formula	system	method	remark	result
amorphous HfO2 with 6.7 OH per nm²	reaction O-H* + SiMe3(NMe2) → O-SiMe3* + HNMe2 (SiMe3(NMe2) = (dimethylamino)trimethylsilane), 1.19 nm² cell	HSE06-D3(BJ)//r2SCAN+rVV10	not checked against measurements; one patch of a glass that a learned potential made	reaction energy (from the separated reactants to the adsorbed products) -1.22 eV
reaction Al(C2H5)(Cp)* → Al(Cp)* + C2H5* on Al/Sc-terminated Al3Sc(111)	-	RPBE//rev-vdW-DF2	this method puts whole depositions too far uphill	reaction energy (each species adsorbed separately) -0.33 eV
amorphous InGaZnO4 with 6.9 OH per nm²	reaction [C4H9S]* + MoO2Cl2 → Cl* + [C4H9S]MoO2Cl at a full inhibitor layer of butanethiol (bound by BuSH + OH* → C4H9S* + H2O; 5.2 per nm²), 1.16 nm² cell	optB88-vdW//r2SCAN+rVV10	not checked against measurements; one patch of a glass that a learned potential made; the slab has a lower form	reaction energy (from the separated reactants to the adsorbed products) -0.68 eV; reaction energy (from the separated reactants to the separated products) 0.37 eV
reaction CH2C(C)CH* → CH2CC* + CH* on Al-terminated RuAl(100) precovered with 1.9 tmm per nm²	1.07 nm² cell, tmm: trimethylenemethane	rev-vdW-DF2	not checked against measurements	reaction energy (each species adsorbed separately) 0.26 eV
reaction Ru(C6H6)* + O* → Ru(cyclo[CCHCHCHCHCH])* + OH* on Ru(10-11)	-	optB88-vdW//rev-vdW-DF2	this method puts whole depositions too far uphill	reaction energy (each species adsorbed separately) 0.24 eV
acac* + O* → CH3C(O)CHC(CH2)O* + OH* on the Pt(111) surface	acac: acetylacetonate	rev-vdW-DF2	not checked against measurements	reaction energy (each species adsorbed separately) -0.23 eV
MoCl5 + Al → MoCl4 + AlCl reaction with all species adsorbed on Mo(321)	-	r2SCAN+rVV10//rev-vdW-DF2	this method puts whole depositions too far uphill	reaction energy (each species adsorbed separately) -0.77 eV
RhF6* + SiH3* → RhF5* + SiH3F* on Si-terminated RhSi(011) (MnP-type, b < a < c)	-	rev-vdW-DF2	this method puts whole depositions too far uphill	reaction energy (each species adsorbed separately) -1.80 eV